Computed values

CaPdSb (F-43m) by r²SCAN, from the optical spectrum => plasma frequency ωp of the free electrons 4.68 eV
PdBiSb (I4/mmm), wavelength: 532, thickness: 10 by r²SCAN, from the optical spectrum => plasma frequency ωp of the free electrons 4.71 eV
hexagonal SrAu2 (P6/mmm), wavelength: 633, thickness: 10 by PBEsol, from the optical spectrum => plasma frequency ωp of the free electrons 5.26 eV
tetragonal BaGe2F (P4/nmm), wavelength: 633, thickness: 10 by PBEsol, from the optical spectrum => plasma frequency ωp of the free electrons 4.82 eV
tetragonal Li2CaMg2Cd5 (P4/mmm), wavelength: 300, thickness: 10 by PBEsol, from the optical spectrum => plasma frequency ωp of the free electrons 6.45 eV
CsCl-type YPd by r²SCAN, from the optical spectrum => plasma frequency ωp of the free electrons 6.53 eV
orthorhombic CaCu4Al (Cmmm), wavelength: 800, thickness: 10 by PBEsol, from the optical spectrum => plasma frequency ωp of the free electrons 6.82 eV
tetragonal SrRu2Ge2 (I4/mmm) by r²SCAN, from the optical spectrum => plasma frequency ωp of the free electrons 2.86 eV
orthorhombic NaPt3AlGe (Imm2) by r²SCAN, from the optical spectrum => plasma frequency ωp of the free electrons 3.16 eV
tetragonal SrGa8 (I4/mmm), wavelength: 800, thickness: 10 by PBEsol, from the optical spectrum => plasma frequency ωp of the free electrons 6.18 eV
trigonal Ca9P (P-3m1) by r²SCAN, from the optical spectrum => plasma frequency ωp of the free electrons 1.34 eV
Mg3Zn (P63/mmc) by r²SCAN, from the optical spectrum => plasma frequency ωp of the free electrons 6.48 eV
Ti2Ag2Al (I4/mmm) by r²SCAN, from the optical spectrum => plasma frequency ωp of the free electrons 4.16 eV
tetragonal SrRu2Sb2 (I4/mmm) by r²SCAN, from the optical spectrum => plasma frequency ωp of the free electrons 3.42 eV
cubic RbPt2 (Fd-3m) by r²SCAN, from the optical spectrum => plasma frequency ωp of the free electrons 4.80 eV
hexagonal BaCuAg (P-6m2), wavelength: 633, thickness: 10 by r²SCAN, from the optical spectrum => plasma frequency ωp of the free electrons 4.10 eV
cubic CaCdIn6 (Fm-3m), wavelength: 633, thickness: 10 by PBEsol, from the optical spectrum => plasma frequency ωp of the free electrons 7.50 eV
CsCl-type CaTl, wavelength: 633, thickness: 10 by r²SCAN+rVV10, from the optical spectrum => plasma frequency ωp of the free electrons 6.73 eV
cubic MgPd2Al (Fm-3m), wavelength: 633, thickness: 10 by PBEsol, from the optical spectrum => plasma frequency ωp of the free electrons 8.08 eV
tetragonal gold dioxide (AuO2) (P4_2/mnm) by r²SCAN, from the optical spectrum => plasma frequency ωp of the free electrons 5.04 eV
MgPd4Al2Si (P4/mmm) by r²SCAN, from the optical spectrum => plasma frequency ωp of the free electrons 7.49 eV
cubic YPd2Cd (Fm-3m) by r²SCAN, from the optical spectrum => plasma frequency ωp of the free electrons 6.53 eV
KBa2Au3 (P-3m1) by r²SCAN, from the optical spectrum => plasma frequency ωp of the free electrons 4.02 eV
CaSn2Sb2Te (P4/nmm) by r²SCAN, from the optical spectrum => plasma frequency ωp of the free electrons 5.10 eV